DFT results

- AuVOSe in Pmm2: LDA net spin moment 0.00 μB/atom